Se1 Si2 Te1 Zr2 (No. 99) was studied in PBEsol (remark: doubtful), where its ab-plane electron-phonon resistivity at 300 K equals 20.41 μΩ·cm, its phonon resistivity ρ_ph parallel to c at T = 300 K equals 166.7 μΩ·cm, its electron-phonon interaction constant lambda equals 0.090 and its electron mean free path at 300 K equals 28.38 nm.
Al6 Cu1 Ga1 La2 (No. 99) was studied in r2SCAN, where its ab-plane electron-phonon resistivity at 300 K equals 31.93 μΩ·cm, its phonon resistivity ρ_ph parallel to c at T = 300 K equals 49.59 μΩ·cm, its electron-phonon interaction constant lambda equals 0.267 and its electron mean free path at 300 K equals 9.584 nm.